First-principles data

r²SCAN run on Al₃Ga₄Sr (No. 123) finished: rigidity modulus = 27.7 GPa, Young's modulus (Y) = 72.0 GPa, Poisson's ratio = 0.30, crystal density = 4.46 g/cm^3, bulk modulus (K) = 60.2 GPa, universal elastic anisotropy index = 1.4
r²SCAN run on gadolinium nickel borocarbide (No. 139) finished: rigidity modulus = 79.6 GPa, Young's modulus (Y) = 210 GPa, Poisson's ratio = 0.32, crystal density = 7.84 g/cm^3, bulk modulus (K) = 190 GPa, universal elastic anisotropy index = 0.42